Calculated properties

compound; space group; case; functional; specific surface energy [J m⁻²]
SrRh2Ga2; Fddd; (010) surface, 5.2 Å film; PBEsol; 1.36